crystal, theory, work of separation [J/m^2], minimum distance across the interface d_min [Å], interface dipole [eV]
tetragonal BaTiO₃(100)/Cu₃TaTe₄(110) interface, r2SCAN+rVV10, 0.508, 1.96, -0.317
cubic ZnS(110)/LiO(112̄0) interface, r2SCAN+rVV10, 0.788, 2.10, 1.27